Computed values

| crystal | method | result |
|---|---|---|
| Si(111) terminated with 2/3 H and 1/3 OH under +2% strain | VASP (HSE06) | ionisation energy 4.76 eV; electron affinity (E_vac − E_C) 3.73 eV |
| ⅓ Br + ⅓ CH3 + ⅓ P on Si(111) at −2% strain | HSE | ionisation energy 5.12 eV; electron affinity (E_vac − E_C) 4.21 eV |
| ⅔ H + ⅓ OH on diamond (111) at −1% strain | HSE | ionisation energy 4.39 eV |
| C-polar (111) surface of zinc-blende SiC at +3% applied strain with NC at two-thirds of the sites and phosphorus at the rest | VASP (HSE06) | ionisation energy 10.3 eV; electron affinity (E_vac − E_C) 8.20 eV |